compound & symmetry & theory & Hf 5d partial density of states at the Fermi level per eV per Hf atom & Cu 3d partial density of states at the Fermi level per eV per Cu atom & Al 3p partial density of states at the Fermi level per eV per Al atom \\
\hline
AlCuHf & P6̄2m, #189 & r²SCAN & 0.52 & 0.093 & 0.16 \\